Simulation summary

1. oxygen vacancy with incorporated sulfur near the interface between amorphous La₂O₃ and the amorphous SiO₂ beneath it, 1.8 Å from interface 1 on the amorphous La₂O₃ side: hybrid DFT (HSE06) (remark: one site in one model; the defect moves or rebonds away from this site; a lower structure may be missing; includes a wider rearrangement of the stack; an unsure charge correction; its depth differs with its charge; not checked against measurements) dissociation energy for release of a free S atom, defect charge q = +2 in both initial and final states 4.05 eV